Compound, Space group, Functional, Result, experimental value
BaTm2Te4, Pnma, r2SCAN+rVV10, D_calc 6.82 g/cm3; ΔE vs. competing phases -43 meV atom⁻¹, -
Er4WN4, "I4/m, No. 87", r2SCAN, D_calc 11.76 g/cm3; ΔE vs. competing phases 353 meV atom⁻¹; density of states at the Fermi energy 0.40 per eV per atom, -
Sr6MgCu22, Fm-3m, r2SCAN, D_calc 6.41 g/cm3; ΔE vs. competing phases 67 meV atom⁻¹; cohesive energy of the solid 3.38 eV/atom; density of states at the Fermi energy 0.37 per eV per atom, -
LiBTeO5, "P2_1/c, No. 14", r2SCAN, D_calc 4.82 g/cm3; ΔE vs. competing phases -2 meV atom⁻¹; cohesive energy of the solid 4.80 eV/atom, -
Zr36Ni11SnN12, Pmm2, r2SCAN, D_calc 7.13 g/cm3; ΔE vs. competing phases 15 meV atom⁻¹; cohesive energy of the solid 6.32 eV/atom; density of states at the Fermi energy 0.54 per eV per atom, -
BiW2Se3SBr2Cl, C2, r2SCAN, D_calc 6.42 g/cm3; ΔE vs. competing phases 26 meV atom⁻¹; cohesive energy of the solid 4.03 eV/atom, -
SnGe4Si3, Amm2, r2SCAN+rVV10, D_calc 4.49 g/cm3; ΔE vs. competing phases 62 meV atom⁻¹; cohesive energy of the solid 4.21 eV/atom, -
Na6Sn2(BO3)4(SO4), "Fd-3, No. 203", r2SCAN, D_calc 3.39 g/cm3; ΔE vs. competing phases -7 meV atom⁻¹; cohesive energy of the solid 5.18 eV/atom, -
RuPtGa3, "I4mm, No. 107", r2SCAN, D_calc 11.68 g/cm3; ΔE vs. competing phases 121 meV atom⁻¹; cohesive energy of the solid 4.52 eV/atom; density of states at the Fermi energy 0.36 per eV per atom, -
YAl2N3, Cmc21, r2SCAN, D_calc 4.12 g/cm3; ΔE vs. competing phases 99 meV atom⁻¹; cohesive energy of the solid 5.92 eV/atom, -
D024 ZrPt3, "P6_3/mmc, No. 194", r2SCAN, D_calc 17.25 g/cm3; ΔE vs. competing phases -140 meV atom⁻¹; cohesive energy of the solid 6.80 eV/atom; density of states at the Fermi energy 0.11 per eV per atom, -
ZnMoN2, P63mc, r2SCAN, D_calc 7.52 g/cm3; ΔE vs. competing phases 15 meV atom⁻¹; cohesive energy of the solid 4.59 eV/atom, -
TlLaO3, "Pnma, No. 62", r2SCAN, D_calc 8.55 g/cm3; ΔE vs. competing phases 42 meV atom⁻¹; cohesive energy of the solid 5.12 eV/atom, -
BaLaAuZnSi2, "P3m1, No. 156", r2SCAN, D_calc 6.57 g/cm3; ΔE vs. competing phases 15 meV atom⁻¹; cohesive energy of the solid 4.08 eV/atom; density of states at the Fermi energy 0.41 per eV per atom, -
K2NaSrCaY3Mn4O16, "P1, No. 1", r2SCAN, D_calc 4.71 g/cm3; ΔE vs. competing phases 34 meV atom⁻¹; cohesive energy of the solid 5.46 eV/atom, -
CrVO4-type InPO4, -, r2SCAN+rVV10, D_calc 4.85 g/cm3; ΔE vs. competing phases -70 meV atom⁻¹; cohesive energy of the solid 5.21 eV/atom, density 4.828 g/cm³ (orthorhombic)